Computed values

When gaseous Pd(OAc)2 (name: bis(acetato)palladium) is calculated with ωB97M-V//ωB97X-D3(BJ), the Pd 4d share of the orbital emptied by vertical ionization is 74 %, the O 2p share of the orbital emptied by vertical ionization is 16 % and the root-mean-square radius of the orbital emptied by vertical ionization is 1.3 Å. We ran ωB97M-V//ωB97X-D3(BJ) on gaseous Pd(hfac) (name: (hexafluoroacetylacetonato)palladium) (remark: spin-contaminated) and found that its Pd 4d share of the orbital emptied by vertical ionization is 60 %, its O 2p share of the orbital emptied by vertical ionization is 31 % and its root-mean-square radius of the orbital emptied by vertical ionization is 1.6 Å.